First-principles data

According to r2SCAN+U, Cu1 Ho2 O14 S2 Te2 (space group No. 2) has an average QTAIM atomic volume of Ho of 12.8 Å^3, an average QTAIM atomic volume of Cu of 8.8 Å^3, an average QTAIM atomic volume of Te of 17.9 Å^3, an average QTAIM atomic volume of S of 3.5 Å^3 and an average QTAIM atomic volume of O of 14.3 Å^3.
At the r²SCAN level, La1 Ni2 Pt1 (space group No. 166) shows an average QTAIM atomic volume of La of 21.9 Å^3, an average QTAIM atomic volume of Ni of 14.1 Å^3 and an average QTAIM atomic volume of Pt of 24.1 Å^3.
At the r²SCAN level, Ir1 La2 Zn2 (space group No. 12) shows an average QTAIM atomic volume of La of 24.6 Å^3, an average QTAIM atomic volume of Ir of 27.9 Å^3 and an average QTAIM atomic volume of Zn of 22.7 Å^3.
At the r²SCAN level, Ag1 Cu4 Mg1 (space group No. 216) shows an average QTAIM atomic volume of Mg of 5.9 Å^3, an average QTAIM atomic volume of Cu of 14.2 Å^3 and an average QTAIM atomic volume of Ag of 19.4 Å^3.
At the r²SCAN level, CmFeC2 (space group No. 38) shows a ⟨V_Bader⟩(Cm) of 18.3 Å^3, an average QTAIM atomic volume of Fe of 12.2 Å^3 and an average QTAIM atomic volume of C of 10.9 Å^3.
At the r²SCAN level, Pd1 Si2 Sr3 (space group No. 14) shows an average QTAIM atomic volume of Sr of 22.1 Å^3, an average QTAIM atomic volume of Pd of 35.1 Å^3 and an average QTAIM atomic volume of Si of 35.7 Å^3.
At the r²SCAN level, Ag3 F7 Y1 (space group No. 8) shows an average QTAIM atomic volume of Ag of 18.7 Å^3, an average QTAIM atomic volume of Y of 12.2 Å^3 and an average QTAIM atomic volume of F of 14.0 Å^3.
At the r²SCAN level, Cu1 Pd5 Pt2 (space group No. 71) shows an average QTAIM atomic volume of Pd of 14.6 Å^3, an average QTAIM atomic volume of Pt of 16.5 Å^3 and an average QTAIM atomic volume of Cu of 11.1 Å^3.
According to r²SCAN, Ta2Nb3Mo3 (space group Immm) has an average QTAIM atomic volume of Ta of 17.2 Å^3, an average QTAIM atomic volume of Nb of 15.5 Å^3 and an average QTAIM atomic volume of Mo of 18.4 Å^3.
According to r2SCAN+U+rVV10, RbKCuCl4 (space group P21/m) has an average QTAIM atomic volume of Rb of 27.9 Å^3, an average QTAIM atomic volume of K of 20.7 Å^3, an average QTAIM atomic volume of Cu of 12.6 Å^3 and an average QTAIM atomic volume of Cl of 33.1 Å^3.
At the r2SCAN+U level, Br1 Cl2 Pu1 (space group No. 9) shows an average QTAIM atomic volume of Pu of 21.0 Å^3, an average QTAIM atomic volume of Br of 41.5 Å^3 and an average QTAIM atomic volume of Cl of 35.9 Å^3.
At the r²SCAN level, Fe2 Pd1 Rh1 (space group No. 123) shows an average QTAIM atomic volume of Fe of 10.7 Å^3, an average QTAIM atomic volume of Rh of 16.7 Å^3 and an average QTAIM atomic volume of Pd of 16.4 Å^3.
According to r²SCAN, Ga2 La1 Mg1 Ni1 (space group No. 44) has an average QTAIM atomic volume of La of 23.1 Å^3, an average QTAIM atomic volume of Mg of 6.8 Å^3, an average QTAIM atomic volume of Ni of 22.0 Å^3 and an average QTAIM atomic volume of Ga of 23.5 Å^3.
According to r²SCAN, Ga5 Hf1 Ru1 (space group No. 123) has an average QTAIM atomic volume of Hf of 14.8 Å^3, an average QTAIM atomic volume of Ru of 18.8 Å^3 and an average QTAIM atomic volume of Ga of 16.6 Å^3.
At the r2SCAN+U level, Ca1 Co1 Np1 O6 (space group No. 163) shows an average QTAIM atomic volume of Ca of 12.2 Å^3, an average QTAIM atomic volume of Co of 7.2 Å^3, an average QTAIM atomic volume of Np of 13.2 Å^3 and an average QTAIM atomic volume of O of 13.9 Å^3.
According to r²SCAN, Ag1 Li2 Sn1 (space group No. 216) has an average QTAIM atomic volume of Li of 3.8 Å^3, an average QTAIM atomic volume of Ag of 27.9 Å^3 and an average QTAIM atomic volume of Sn of 34.5 Å^3.
According to r²SCAN, Ir1 Mo1 Ti2 (space group No. 123) has an average QTAIM atomic volume of Ti of 9.4 Å^3, an average QTAIM atomic volume of Mo of 18.7 Å^3 and an average QTAIM atomic volume of Ir of 22.8 Å^3.
According to r2SCAN+rVV10, Cl6 K2 Rb1 Sb1 (space group No. 146) has an average QTAIM atomic volume of Rb of 27.9 Å^3, an average QTAIM atomic volume of K of 21.6 Å^3, an average QTAIM atomic volume of Sb of 19.1 Å^3 and an average QTAIM atomic volume of Cl of 36.7 Å^3.
According to r²SCAN, Ir3 Pd1 Zr4 (space group No. 6) has an average QTAIM atomic volume of Zr of 13.5 Å^3, an average QTAIM atomic volume of Ir of 24.4 Å^3 and an average QTAIM atomic volume of Pd of 21.3 Å^3.
According to r²SCAN, Mn1 Pd1 Sc2 (space group No. 123) has an average QTAIM atomic volume of Sc of 11.8 Å^3, an average QTAIM atomic volume of Mn of 23.8 Å^3 and an average QTAIM atomic volume of Pd of 26.4 Å^3.
According to r²SCAN, La1 Mg1 Zn5 (space group No. 62) has an average QTAIM atomic volume of La of 23.0 Å^3, an average QTAIM atomic volume of Mg of 7.0 Å^3 and an average QTAIM atomic volume of Zn of 19.4 Å^3.
At the r²SCAN level, Ga1 Ir1 Ru1 Y2 (space group No. 44) shows an average QTAIM atomic volume of Y of 15.4 Å^3, an average QTAIM atomic volume of Ru of 24.6 Å^3, an average QTAIM atomic volume of Ir of 27.2 Å^3 and an average QTAIM atomic volume of Ga of 17.5 Å^3.
According to r²SCAN, As5 Mn2 Pr4 (space group No. 164) has an average QTAIM atomic volume of Pr of 21.5 Å^3, an average QTAIM atomic volume of Mn of 15.0 Å^3 and an average QTAIM atomic volume of As of 32.6 Å^3.
At the r2SCAN+rVV10 level, Am1 Cl4 Cs2 (space group No. 139) shows an average QTAIM atomic volume of Cs of 40.8 Å^3, an average QTAIM atomic volume of Am of 22.0 Å^3 and an average QTAIM atomic volume of Cl of 36.4 Å^3.